crystal; system; method; remark; segregation energy from a substitutional site in bulk CuAl2 (negative if bound) [eV]
Ti substituting for Al at the metastable form of the Σ5 (310)[001] symmetric tilt grain boundary in θ-CuAl2; substituting for Al 0.4 Å from the boundary plane, one solute atom per 0.91 nm²; r2SCAN; not checked against measurements; -0.08